First-principles data

Formula & Space group & System & Functional & Remark & Result \\
\hline
Zr$_5$Sc & Cm & at 1 gigapascals & LDA & - & theoretical band gap E$_g$ 0.00 eV \\
Mn$_4$VTi & P$\bar{3}$m1 & - & HSE06 & - & theoretical band gap E$_g$ 0.00 eV \\
Co8Pt & I4/mmm & on the lattice of Co8Ni & r²SCAN & - & elastic tensor component C$_{13}$ 218.7 GPa; elastic tensor component C$_{33}$ 362.6 GPa; elastic tensor component C$_{44}$ 172.2 GPa; highest spin magnetic moment among all atomic sites 1.926 μ_B; ν$_{VRH}$ 0.301; polycrystalline longitudinal sound velocity 6.118 km s⁻¹ \\
Mo$_2$TiHfN$_2$ & Pm & [001], [010] shear strain component = +2.25% & MS-PBEl & - & theoretical band gap E$_g$ 0.00 eV \\
NiCuSr$_2$O$_3$Se & P4/nmm & - & LDA & - & theoretical band gap E$_g$ 0.00 eV \\
SrPb4Se4S & Immm & -3% biaxial strain in the (100) plane & r²SCAN & - & effective mass of electrons 0.25 m₀ \\
AsSbSeTe$_2$ & C2 & - & GGA-PBEsol & - & a 10.28 Å; b-axis lattice constant 7.906 Å; unit cell dimension c 7.184 Å; calculated density 6.256 g/cm^3; nearest-neighbor distance averaged over all atoms 2.619 Å; β (conventional cell) 105.1 ° \\
SiH$_8$ & I$\bar{4}$m2 & at 0.5 gigapascals & MS1 & doubtful & effective mass of electrons 0.82 m₀ \\
SnMg$_7$ & P$\bar{6}$m2 & - & SCAN & - & average volume per atom 22.5 Å3/atom \\
CrAu2 & I4/mmm & +2.4% uniaxial strain along [001] & GGA-PBEsol & - & magnetization M 0.00 Bohr magnetons per atom \\
Al$_6$C$_3$N$_2$ & R$\bar{3}$m & +0.5% uniaxial deformation along [1$\bar{1}$00] & r²SCAN & - & theoretical band gap E$_g$ 0.00 eV \\
Lu$_3$PBi$_2$ & P$\bar{3}$m1 & - & vdW-DF-cx & - & theoretical band gap E$_g$ 0.00 eV \\
VCsAs$_2$O$_7$ & C2 & +3% biaxial strain parallel to (010) & PBEsol+DMFT & - & largest local d moment surviving at long times in the paramagnet 1.965 μ_B; maximum instantaneous local moment of a d shell 2.152 μ_B \\
wurtzstannite CZGS & - & - & GGA-PBEsol & - & effective mass of electrons 0.13 m₀ \\
CdCu$_4$Zr & F$\bar{4}$3m & - & MACE-MPA-0 (machine-learned potential) & - & polycrystalline longitudinal sound velocity 4.744 km s⁻¹; v$_t$ (polycrystal) 2.459 km s⁻¹; Θ$_D$ (elastic) 334.8 K \\
SnSSe & Pmc2$_1$ & - & B1WC & doubtful: it includes the strain energy of another functional's geometry & energy difference ΔE with respect to the Pmn21 ordered configuration 1.431 meV/atom \\
BiO2 & P42/mnm & started as Imma & optB88-vdW & - & E$_f$ -1.07 eV atom⁻¹ \\
MgGa2S4 & R3m & - & LAK & - & effective mass of electrons 0.18 m₀ \\
CoZrSi & Pnma & +1.5% biaxial strain parallel to (100) & r²SCAN & - & average volume per atom 14.9 Å3/atom \\
GaNaAsH & P6$_3$mc & - & HSE06 & - & theoretical smallest direct gap 2.238 eV; median of the optical transition energies 5.019 eV \\
In$_2$Co$_3$Pd$_2$ & C2/m & - & PBEsol+SOC & - & magnetization M 0.65 Bohr magnetons per atom \\
Ti$_2$SnPb$_3$O$_9$ & Pm & - & GGA-PBEsol & - & average volume per atom 12.9 Å3/atom \\
Sn$_3$Hf$_2$S$_6$Se$_4$ & P3m1 & at 1 gigapascals & LDA & - & theoretical band gap E$_g$ 0.48 eV \\
Nb5Mn & P4/mmm & - & optB88-vdW & - & electronic density of states near the Fermi level (within about 0.2 eV) 0.963 states/eV per atom \\